{"formula": "rhombohedral BaZr(BO₃)₂ (barium zirconium borate)", "sg": "R-3c", "xc": "MPB, on r²SCAN with the gap of HSE06", "least pitch of two waveguides at 633 nm [nm]": 1529}
{"formula": "orthorhombic Y₅Si₃N₉", "sg": "Cmce", "xc": "MPB, on r²SCAN with the gap of HSE06", "least pitch of two waveguides at 633 nm [nm]": 720}